Computed values

asymmetric 21.8° grain boundary (1 -5 3)/(1 -17 5) (Σ21) in bcc W | r2SCAN meta-GGA | largest interstitial site radius, center to nearest nucleus 2.22 angstrom
asymmetric 60° (-3 3 -4)/(0 3 -1) boundary in a θ-CuAl2 bicrystal | r2SCAN meta-GGA | largest interstitial site radius, center to nearest nucleus 2.25 angstrom